Calculated properties

According to r2SCAN+rVV10, the reaction Si-H* + SnCl4 → Si-SnCl3* + HCl on H-capped silicon (100)-(2×1) surface, one H on each atom of the dimers (1.18 nm² cell) has a length of the new Sn-Si bond in the product of 2.58 Å.